Calculated properties

We ran r2SCANh on calcium ferrite-type SrIn2O4 and found that its theoretical smallest valence-to-conduction band separation at the same k-point is 3.50 eV, its theoretical electronic band gap E_g with SOC included is 3.44 eV, its ρ is 6.87 g/cc and its formation energy with respect to competing phases is -64 meV per atom. Experimentally, it has a band gap of 3.6 eV (tunnel structure). When PrMgGa3 (150) (space group Cmcm) is calculated with r2SCAN meta-GGA, the work function φ is 3.8 eV.